Calculated properties

C8H8O3S [P21/c] was studied in r²SCAN+rVV10, where its electron effective mass for density of states calculations equals 8.7 m_0, its electron effective density of states (Nc) at 300 K equals 6.5e+20 per cm³, its energy distance from the lowest conduction band to the next equals 0.00 eV, its effective mass of holes equals 25 m_0, its valence-band density-of-states effective mass equals 10 m_0 and its hole effective density of states (Nv) at 300 K equals 8.4e+20 per cm³. Within r²SCAN, Rh2HfIn [I4/mmm] is found to have a bare plasma frequency ω_pl of 4.72 eV, an rms Fermi velocity ⟨v_F²⟩^(1/2) of 7.16 ×10⁵ m/s, a product of electrical resistivity ρ and carrier mean free path λ of 16.0 ×10⁻¹⁶ Ω m², a min. plasma freq. of 2.18 eV, a plasma frequency along the direction where it is highest of 7.58 eV and a ρλ product along the best axis of 6.37 ×10⁻¹⁶ Ω m².